1. Si (001) contacted by Sr5Si3, with As segregated at the interface: r2SCAN with HSE06 band edges (remark: this method failed its lab check) Φ_Bn 0.32 eV, Φ_Bp 0.80 eV
2. Cl interstitial at the graded Si(111)/SiO2 interface, 2D concentration of 0.65×10¹⁴ atoms per cm²: DFT-r2SCAN (remark: another sort of site lies lower; an idealized interface; this method failed its lab check) E_seg (from bulk Si) -2.94 eV, dopant-induced potential step at the SiO2/Si interface (positive when SiO2 bands rise relative to Si) -0.02 eV
3. Si (110) contacted by PtSi, with W segregated at the interface: DFT-r2SCAN interface energy per unit area 0.97 J m⁻²
4. Si (111) contacted by ScSi, with Ti segregated at the interface: DFT-r2SCAN interface energy per unit area 0.68 J m⁻²